Computed values

With DFT (r2SCAN), we obtain for Zr₃Ti₂Cu₃ (Immm) a ⟨V_Bader⟩(Zr) of 17.1 Å^3, a ⟨V_Bader⟩(Ti) of 14.6 Å^3 and a ⟨V_Bader⟩(Cu) of 19.4 Å^3.

With DFT (r2SCAN), we obtain for YbAgMo2O8 (I-4) a m* of holes parallel to the (001) plane of 8.9 m_e and a mh* along c of 24 m_e.

Calculations on K₂(HCO₃)F·H₂O (P2₁/m) with DFT (r2SCAN) yield a bulk modulus divided by modulus of rigidity of 3.64, a speed of sound (longitudinal) of 4.31 km s⁻¹, a transverse acoustic velocity of 1.93 km s⁻¹, an average elastic wave velocity vm of 2.18 km s⁻¹, a θD of 278 K and a minimal lattice thermal conductivity (k_min) of 0.84 W/mK.

With DFT (r2SCAN), we obtain for Ti₄CrRh₃ (P4/mmm) a number of electrons in occupied 3d states per Ti atom of 2.8, a centroid of the occupied Ti 3d PDOS (EF = 0) of -2.48 eV, a number of electrons in occupied 3d states per Cr atom of 5.3, a centroid of the occupied Cr 3d PDOS (EF = 0) of -1.53 eV, a number of electrons in occupied 4d states per Rh atom of 8.3 and a centroid of the occupied Rh 4d PDOS (EF = 0) of -3.65 eV.

With DFT (r2SCAN), we obtain for Mg₃Pt₁₂Sn (P4/mmm) an intraband plasma frequency of 4.35 eV, a root-mean-square Fermi velocity of 3.78 ×10⁵ m/s, an interconnect figure of merit ρλ of 10.8 ×10⁻¹⁶ Ω m², a lowest plasma frequency ωp of 3.37 eV, a ħω_p (max) of 4.77 eV and a product of resistivity and electron mean free path along the most favourable axis of 9.12 ×10⁻¹⁶ Ω m².

Calculations on Sr4MnSn3O12 (Im-3m) with r²SCAN+U yield a V/N of 12.8 Å3/atom.

Calculations on Sc₃Mg₂Ni₂ (Cmmm) with DFT (r2SCAN) yield an intraband plasma frequency of 3.06 eV, a root-mean-square Fermi velocity of 3.50 ×10⁵ m/s, an interconnect figure of merit ρλ of 20.6 ×10⁻¹⁶ Ω m², a lowest plasma frequency ωp of 2.27 eV, a ħω_p (max) of 3.46 eV and a product of resistivity and electron mean free path along the most favourable axis of 16.5 ×10⁻¹⁶ Ω m².

Calculations on V₄O₇F₅ (P1) with hybrid DFT (HSE06) yield a theoretical minimum vertical gap between the valence and conduction bands of 2.53 eV.